First-principles data

crystal & symmetry & case & theory & remark & result \\
\hline
a-InGaZnO₄ (low density, 4.75 g/cc) & - & In atom (neighbours O at 2.03, 2.07, 2.12, 2.19 and 2.27 Å; nearest metal Zn at 2.98 Å; 4.43 Å from the defect) at interstitial H (charge 0; as H on metal; nearest metals Zn at 1.6 Å, Ga at 3.5 Å, Ga at 4.1 Å, Ga at 4.2 Å and In at 4.4 Å) & DFT-r2SCAN & a learned potential made the glass; this method's Ga and In couplings were 30 to 70% too small in two measured radicals; the isotropic part lacks core polarization; this form is never the stable one in HSE06 & isotropic part of the ¹¹⁵In hyperfine tensor -76.0 MHz; ¹¹⁵In HFCC (smallest-magnitude principal component) -72.0 MHz; principal value of A(¹¹⁵In) with the second-largest magnitude -77.6 MHz; principal hyperfine parameter Aii of ¹¹⁵In (largest in magnitude) -78.3 MHz \\
Pd2In3 & P-3m1 & (11-20) top surface, current along [0001], single crystal with fully diffuse surfaces & r2SCAN + a Boltzmann size-effect model & not checked against measurements; its bulk resistivity comes from a calculation that missed its lab check & square-wire resistivity at 295 K and 5 nm linewidth 35.1 uOhm cm; square-wire resistivity at 295 K and 10 nm linewidth 24.8 uOhm cm; square-wire resistivity at 295 K and 20 nm linewidth 18.7 uOhm cm \\
Gd-doped wurtzite Ga₀.₇₅Sc₀.₂₅N with Gd on 16.7% of cation sites & - & fully relaxed, single Ga₂₈Sc₁₂Gd₈N₄₈ SQS & DFT-r2SCAN & not checked against measurements & vL along c at constant D 6.22 km/s \\
a-SiO₂ with an OH site density of 4.1 sites/nm² & - & trichloro(cyclopentadienyl)hafnium adsorbed on a full inhibitor layer of (dimethylamino)trimethylsilane (bound by SiMe3(NMe2) + H* → SiC3H9* + C2H7N; 2.8 per nm²), at a gas pressure of 10 Pa, in a 1.45 nm² simulation cell & transition-state theory on ωB97M-V//r2SCAN+rVV10 & not checked against measurements; one patch of a glass that a learned potential made; the slab has a lower form; with estimated vibrations & log10 θeq of the intact molecule at 250 °C, neglecting reactions -8.2 \\
Au (gold) & Fm-3m & Re substitutional (ReAu) & PBEsol + defect scattering theory & it's magnetic in only some functionals; its electronic state is unsure & dilute-limit defect resistivity per at.% 17.1 μΩ cm per at.% \\
monoclinic ZrO2 & P21/c & vacancy of O next to a vacancy of O, charge +1, spin 1/2, on the O site with 4 Zr at a mean 2.21 Å and the O site with 3 Zr at a mean 2.09 Å, about C1 symmetry, nucleus: Zr with 7 O at 2.06 to 2.27 Å, 3.41 Å from the atom with the most spin & PBEsol on HSE06 geometries & not checked against measurements & e²qQ/h (⁹¹Zr) -28.3 MHz \\
AlN(0001), with NH2 on three in four of the top Al atoms and NH3 on the rest & - & etch step *Al + *NH2 + HF(g) + NH3(g) → *Al-F + NH3(g) + NH3(g) (HF turning NH2 into NH3, with NH3 as the proton's relay), 1.00 nm² cell & r2SCAN+rVV10 & not checked against measurements; the polar slab has an unscreened field & barrier height ΔE‡ above the adsorbed pre-reaction complex 1.44 eV; transition state energy ETS referenced to the free reactants 0.29 eV; ΔE‡_rev (from an intermediate) 0.37 eV \\
SiBr₃CH₃(a) → SiBr₂CH₃(a) + Br(a) on the Si-terminated (112) face of the tetragonal polymorph of WSi₂ & - & - & harmonic transition-state theory on RPBE//rev-vdW-DF2 & - & log10 kb (s⁻¹ per site, unit coverages) at 300 °C -6.1; common logarithm of the reaction probability per molecule striking the surface from the gas at 300 °C -13.2 \\